When a freestanding (101)-oriented tetragonal Hf0.5Zr0.5O2 (P42/nmc) thin film with a thickness of 6 cation layers (3.6 × 3.6 × 5.2 Å cell for indexing, Hf and Zr alternating by plane, bare, 1 Be replacing Hf and 1 V_O per 45 Å² cell, dopants in the middle layers of the film) is calculated with r²SCAN+rVV10 (remark: not checked against measurements; the doped film is only metastable; includes a rearrangement of a face), the solution energy (taking up wurtzite BeO and giving off monoclinic HfO2) is 2.584 eV per Be and the magnitude of the change on doping in the vacuum-level step is 0.35 eV.